Calculated properties

When a neutral Cr-on-Rh antisite (next to 2 Cr and 10 Rh) in CrRh8 (I4/mmm) (27-atom cell) is calculated with vdW-DF-cx, the density of states within about 0.4 eV of the Fermi level is 1.125 states/eV per atom, the spin polarisation near the Fermi level is 5.59 %, the net spin moment of the cell is 1.872 μB and the largest spin moment on one atom is 1.377 μB. We ran AM05 on the Sc-Pd-Ni compound ScPdNi₂ (P4/mmm, no. 123) and found that its density of states within about 0.4 eV of the Fermi level is 0.953 states/eV per atom, its spin polarisation near the Fermi level is -21.95 % and its largest spin moment on one atom is 0.223 μB.